Simulation summary

Bi2Se2S [Pnma], (100) surface
functional: r2SCAN+rVV10
semilocal electron affinity: 4.26 eV
semilocal ionisation energy: 5.51 eV

In₆IrO₁₂ [R3̄], (0001)-oriented surface
functional: r2SCAN+rVV10
semilocal electron affinity: 5.78 eV
semilocal ionisation energy: 6.62 eV

BaHgO₂ [R3̄m], (011̄2)-oriented surface
functional: r2SCAN+rVV10
semilocal electron affinity: 1.99 eV
semilocal ionisation energy: 4.85 eV

HgC₄N₂H₁₄Br₄ [P2₁/c], (001)-oriented surface
functional: r2SCAN+rVV10
semilocal electron affinity: 4.38 eV
semilocal ionisation energy: 6.39 eV

BaSb₂F₁₂ [P1̄], (001)-oriented surface
functional: r2SCAN+rVV10
semilocal electron affinity: 5.23 eV
semilocal ionisation energy: 11.28 eV

KZn₄As₂P [P4/mmm], (001)-oriented surface
functional: r2SCAN+rVV10
semilocal electron affinity: 1.79 eV
semilocal ionisation energy: 2.02 eV

Tl2Cu2GeSe4 [Fmm2], (010) surface
functional: r2SCAN+rVV10
remark: about 1.1 eV more on a face of like energy
semilocal electron affinity: 3.54 eV
semilocal ionisation energy: 3.77 eV

Ag3SbSe2S2 [C2], (100) surface
functional: r2SCAN+rVV10
semilocal electron affinity: 4.98 eV
semilocal ionisation energy: 5.51 eV

tetragonal TlInSe₂, (110)-oriented surface
functional: r2SCAN+rVV10
remark: about 1.2 eV more on a face of like energy
semilocal electron affinity: 3.54 eV
semilocal ionisation energy: 4.45 eV

Ta₂Si₂O₇ [Cmc2₁], (010)-oriented surface
functional: r2SCAN
remark: the crystal distorts in a learned potential
semilocal electron affinity: 4.59 eV
semilocal ionisation energy: 5.59 eV

TlAgV₂O₆ [C2/c], (110)-oriented surface
functional: r2SCAN
semilocal electron affinity: 4.68 eV
semilocal ionisation energy: 7.33 eV

CuIn₂AsTe₂ [I4̄m2], (001)-oriented surface
functional: r2SCAN+rVV10
semilocal electron affinity: 4.62 eV
semilocal ionisation energy: 4.74 eV